Simulation summary

LiTbCu₂P₂ in P3̄m1, No. 164 / r2SCAN meta-GGA / bulk modulus 94 GPa
CaIrPt in Imma, No. 74 / r2SCAN meta-GGA / absorption of a small sphere in water (400 to 700 nm) 15 μm²/μm³ / absorption of a small sphere in water (700 to 1350 nm) 3.3 μm²/μm³
Sr₂CoCuN in P4/mmm, No. 123 / r2SCAN meta-GGA / highest NQR line (N) 0.949 MHz
CuGa₃P₂Se₂ in P4̄m2, No. 115 / HSE06 hybrid DFT / calculated band gap 1.57 eV
TaRuIrZn in F4̄3m, No. 216 / r2SCAN meta-GGA / electrons per atom (filled shells, Zn 3d) 9.9 / band centre from the Fermi level (filled shells, Zn 3d) -7.78 eV
Sr₃Pt₇Cu₂ in R3̄m, No. 166 / r2SCAN meta-GGA / bulk modulus 138 GPa
Tl₂GaPuBr₆ in P2₁/c, No. 14 / r2SCAN+U / site moments (Pu) 4.81 μB
FeCo₈ in I4/mmm, No. 139 / r2SCAN meta-GGA / site moments (Fe) 2.95 μB
Rb5KI6 in C2/m / r2SCAN+rVV10 / energy of formation -1.71 eV per atom
CuNiSe₂ in Pc, No. 7 / r2SCAN meta-GGA / states at the Fermi level per eV per atom of its element (Cu 3d) 0.23 / states at the Fermi level per eV per atom of its element (Ni 3d) 0.74 / states at the Fermi level per eV per atom of its element (Se 4p) 0.43
C₁₂H₃₀Cl₂N₂NiO₆ in P1̄, No. 2 / r2SCAN+rVV10 shifted to the HSE06 gap / refractive index at 589 nm (at 20° from b) 1.58 / refractive index at 589 nm (at 17° from a) 1.60 / refractive index at 589 nm (at 26° from c) 1.61
K₃LuSi₂O₇ in P6₃/mmc, No. 194 / r2SCAN meta-GGA / mean Bader basin volume (K) 19.1 Å³ / mean Bader basin volume (Lu) 11.7 Å³ / mean Bader basin volume (Si) 2.8 Å³ / mean Bader basin volume (O) 16.7 Å³